When an ordered monolayer of the thiol C10H5F17S (R-SH → RS* + H*, R = 1H,1H,2H,2H-perfluorodecyl, H* on a surface anion) on bare (001)-oriented monoclinic HfO2 surface (packing density 1.9 molecules/nm², 1 per supercell) is calculated with rev-vdW-DF2 (remark: this kind of calculation missed its lab check; such tilts were far too large), the chain tilt angle from the surface normal is 63 deg. We ran rev-vdW-DF2 on an ordered monolayer of the thiol C11H24OS (R-SH → RS* + H*, R = 11-hydroxyundecyl, H* on a surface anion) on bare (001)-oriented monoclinic WO3 surface (packing density 1.84 molecules/nm², 1 per supercell) (remark: this kind of calculation missed its lab check; such tilts were far too large; protons moved, so the layer isn't quite the equation's product) and found that its chain tilt angle from the surface normal is 70 deg. When an ordered monolayer of the alkyne C6H10 (R-C≡CH → RCC* + ½ H2, R = butyl) on uncoated TiN(100) substrate (packing density 3.74 molecules/nm², 1 per supercell) is calculated with rev-vdW-DF2 (remark: this kind of calculation missed its lab check; such tilts were far too large), the chain tilt angle from the surface normal is 124 deg. When an ordered monolayer of the phosphonic acid C11H26NO3P (R-PO(OH)2 → RPO3H* + ½ H2, R = 11-aminoundecyl) on pristine Cu(111) (packing density 4.55 molecules/nm², 1 per supercell) is calculated with rev-vdW-DF2 (remark: this kind of calculation missed its lab check; such tilts were far too large), the chain tilt angle from the surface normal is 41 deg. We ran rev-vdW-DF2 on an ordered monolayer of the carboxylic acid C13H26O2 (R-COOH → RCOO* + H*, R = dodecyl, H* on a surface anion) on TiO2(101) (anatase, clean surface) (packing density 2.58 molecules/nm², 1 per supercell) (remark: this kind of calculation missed its lab check; such tilts were far too large) and found that its chain tilt angle from the surface normal is 63 deg. We ran rev-vdW-DF2 on an ordered monolayer of the phosphonic acid C4H11O3P (R-PO(OH)2 → RPO3* + H2, R = butyl) on pristine Ru(0001) (packing density 3.97 molecules/nm², 1 per supercell) (remark: this kind of calculation missed its lab check; such tilts were far too large) and found that its chain tilt angle from the surface normal is 46 deg. When an ordered monolayer of the phosphonic acid C6H6F9O3P (R-PO(OH)2 → RPO3H* + H*, R = 1H,1H,2H,2H-perfluorohexyl, H* on a surface anion) on uncoated Cu2O(111) substrate (packing density 3.23 molecules/nm², 1 per supercell) is calculated with rev-vdW-DF2 (remark: this kind of calculation missed its lab check; such tilts were far too large; a non-stoichiometric surface may be more stable; includes a rearrangement of the surface), the chain tilt angle from the surface normal is 43 deg. When an ordered monolayer of the thiol C11H24OS (R-SH → RS* + ½ H2, R = 11-hydroxyundecyl) on pristine Mo(110) (packing density 3.58 molecules/nm², 1 per supercell) is calculated with rev-vdW-DF2 (remark: this kind of calculation missed its lab check; such tilts were far too large), the chain tilt angle from the surface normal is 50 deg. We ran rev-vdW-DF2 on an ordered monolayer of the alcohol C4H10O (R-OH → RO* + H*, R = butyl, H* on a surface anion) on bare α-Al2O3(0001) slab (packing density 5.11 molecules/nm², 1 per supercell) (remark: this kind of calculation missed its lab check; such tilts were far too large) and found that its chain tilt angle from the surface normal is 35 deg. We ran rev-vdW-DF2 on an ordered monolayer of the alkene C6H12 (Ge-H* + R-CH=CH2 → Ge-CH2CH2R*, R = butyl) on Ge(100)-(2×1), with one H on each dimer atom (3.13 molecules per nm², 1 per cell) (remark: this kind of calculation missed its lab check; such tilts were far too large) and found that its chain tilt angle from the surface normal is 61 deg. When an ordered monolayer of the phosphonic acid C4H11O3P (R-PO(OH)2 → RPO3H* + ½ H2, R = butyl) on bare Ag(111) (3.47 molecules per nm², 1 per cell) is calculated with rev-vdW-DF2 (remark: this kind of calculation missed its lab check; such tilts were far too large), the chain tilt angle from the surface normal is 65 deg. When an ordered monolayer of the thiol C6H5F9S (R-SH → RS* + ½ H2, R = 1H,1H,2H,2H-perfluorohexyl) on pristine W(110) (packing density 2.83 molecules/nm², 1 per supercell) is calculated with rev-vdW-DF2 (remark: this kind of calculation missed its lab check; such tilts were far too large), the chain tilt angle from the surface normal is 52 deg. When an ordered monolayer of the phosphonic acid C4H11O3P (R-PO(OH)2 → RPO3* + H2, R = butyl) on pristine Co(0001) (packing density 3.17 molecules/nm², 1 per supercell) is calculated with rev-vdW-DF2 (remark: this kind of calculation missed its lab check; such tilts were far too large), the chain tilt angle from the surface normal is 81 deg. We ran rev-vdW-DF2 on an ordered monolayer of the carboxylic acid C13H26O2 (R-COOH → RCOO* + ½ H2, R = dodecyl) on pristine Au(111) (packing density 4.58 molecules/nm², 1 per supercell) (remark: this kind of calculation missed its lab check; such tilts were far too large; without the herringbone reconstruction) and found that its chain tilt angle from the surface normal is 38 deg. We ran rev-vdW-DF2 on an ordered monolayer of the aminosilane C16H37NSi (O-H* + R-SiMe2(NMe2) → O-SiMe2R* + HNMe2, R = dodecyl) on β-Si3N4(0001) with 6.0 OH and 6.0 NH per nm² (2 molecules per nm², 1 per cell) (remark: this kind of calculation missed its lab check; such tilts were far too large) and found that its chain tilt angle from the surface normal is 67 deg.